## zirconium nickel oxide Zr3NiO (Cmcm, No. 63)
r²SCAN results
E_f: -1.40 eV per atom

## calcium cobalt silicide CaCo2Si2 (I4/mmm, No. 139)
r²SCAN results
E_f: -0.55 eV per atom

## FeGaAl (I4mm)
r²SCAN results
E_f: -0.12 eV per atom

## Na3BrCl2 (P-3m1)
r²SCAN results
E_f: -2.00 eV per atom

## titanium palladium phosphide Ti5Pd4P4 (I4/m, No. 87)
r²SCAN results
E_f: -1.02 eV per atom

## P2S6Ti (Fdd2, No. 43)
r²SCAN+rVV10 results
E_f: -0.69 eV per atom

## magnesium zinc selenide MgZn7Se8 (F-43m, No. 216)
HSE06 results
E_f: -0.94 eV per atom

## HKS3 (P21, No. 4)
r²SCAN+rVV10 results
E_f: -0.53 eV per atom

## yttrium palladium sulfide YPd3S4 (Pm-3n, No. 223)
r²SCAN results
E_f: -1.05 eV per atom

## MnPd4 (I4/m)
r²SCAN results
E_f: -0.29 eV per atom

## C15 HfZn2
r²SCAN results
E_f: -0.29 eV per atom

## MgCrO4 (magnesium chromate) (Cmcm, No. 63)
r²SCAN results
E_f: -2.28 eV per atom
measured: MgCrO4 (phase not stated): formation enthalpy -2.3 eV/atom

## thallium mercury tin telluride Tl2HgSnTe4 (I-42m, No. 121)
r²SCAN+rVV10 results
E_f: -0.29 eV per atom

## alpha-bismuth tantalate
r²SCAN results
E_f: -2.43 eV per atom

## Na3AsS4 (I-43m)
r²SCAN+rVV10 results
E_f: -0.93 eV per atom

## Ba2SSe3Si (P21, No. 4)
r²SCAN+rVV10 results
E_f: -1.77 eV per atom